DFT results

tantalum cluster (n = 4) on a bare monoclinic-phase HfO₂(1̄11) substrate, most stable structure located, not reacted with the substrate by HSE06+D3(BJ)//r2SCAN+rVV10 (remark: the same calculation in r2SCAN+rVV10 missed its lab check; rests on an intact structure that is metastable against reacting with the surface) -> average adatom–adatom binding energy per atom of the cluster, isolated-adatom reference (positive = attractive) 2.24 eV, energy required to break up into separate 2- and 2-atom clusters on the surface 3.85 eV
a 2-atom Cu cluster on bare rutile TiO2(110), lowest form found, unreacted with the surface by r2SCAN+rVV10 (remark: this method missed its lab check; depends on the slab's thickness) -> average adatom–adatom binding energy per atom of the cluster, isolated-adatom reference (positive = attractive) 0.46 eV, detachment energy of one atom to an isolated adatom 0.92 eV, energy per metal atom referenced to the bulk phase of the metal 1.57 eV, average binding energy per atom of the supported cluster, free-atom reference (positive = bound) 2.56 eV
a 2-atom Co cluster on bare WC(0001), ending in W, lowest form found, unreacted with the surface by RPBE (remark: the same calculation in r2SCAN+rVV10 missed its lab check) -> average adatom–adatom binding energy per atom of the cluster, isolated-adatom reference (positive = attractive) -0.03 eV, detachment energy of one atom to an isolated adatom -0.07 eV, energy per metal atom referenced to the bulk phase of the metal 0.42 eV, average binding energy per atom of the supported cluster, free-atom reference (positive = bound) 3.93 eV
W_4 supported on non-terminated Si(100) with a p(2×2) buckled-dimer structure, most stable structure located, not reacted with the substrate by PBEsol (remark: the same calculation in r2SCAN+rVV10 missed its lab check; may include a change of the surface itself; an atom lies within the surface; a much lower form may have been missed; rests on an intact structure that is metastable against reacting with the surface; the flat form isn't level) -> average adatom–adatom binding energy per atom of the cluster, isolated-adatom reference (positive = attractive) 0.81 eV, detachment energy of one atom to an isolated adatom 1.61 eV